Within DFT-PBEsol, ordered Hf0.5Zr0.5Si2 (P2/c) (lattice parameters set to HfTiSi4 values) is found to have an average DOS within approximately ±0.4 eV of the Fermi level of 0.307 states/eV per atom.